Calculated properties

formula & system & theory & remark & ¹⁷O quadrupole coupling C_Q (eQV_zz/h) [MHz] \\
\hline
glassy InGaZnO$_4$ & O atom (bonded to 1 Ga and 2 Zn; 3.73 Å from the defect) at interstitial H (charge +1; as a hydroxyl; nearest metals Ga at 2.4 Å, Zn at 2.6 Å, Ga at 2.6 Å, Ga at 3.1 Å and Zn at 3.1 Å) & HSE06 on r2SCAN geometries & such values missed their lab check; a learned potential made the glass & 4.82 \\